1. Li$_2$YScS$_4$ in P2/m: SevenNet-0 (machine-learned potential) K$_0$ 50 GPa
2. ordered CsSrP$_{0.5}$As$_{0.5}$ in P4mm: PET-OMAD-S (machine-learned potential) K$_0$ 19 GPa
3. Sc$_5$Sn$_4$ in C2/m: DFT (PBEsol) K$_0$ 75 GPa
4. RbIrS2 in P63/mmc: r2SCAN meta-GGA K$_0$ 77 GPa
5. ordered Zr$_{0.125}$Ti$_{0.875}$S in P$\bar{6}$m2: PET-MAD-S 1.6 (machine-learned potential) K$_0$ 121 GPa
6. ScAuNiGa in P63mc: PET-OMat-S (machine-learned potential) K$_0$ 117 GPa
7. Mg3Sc2Co2 in C2/m: MACE-MPA-0 (machine-learned potential) K$_0$ 58 GPa
8. In$_2$Ga$_2$BAs$_5$ in R3m: MACE-MPA-0 (machine-learned potential) K$_0$ 61 GPa
9. ScMn$_2$P$_2$ in I4/mmm: SevenNet-l3i5 (machine-learned potential) (remark: doubtful: it relaxed to a cell whose proportions differ from the given one's by over 8%) K$_0$ 152 GPa
10. BaHgZn$_2$ in R3m: DFT (PBEsol) K$_0$ 43 GPa
11. Ba3CaTa4Ir4 in I4mm: PET-MAD-S 1.6 (machine-learned potential) K$_0$ 49 GPa
12. Ca3SeTe2 in P-3m1, on the lattice of Ca3STe2: SevenNet-0 (machine-learned potential) K$_0$ 47 GPa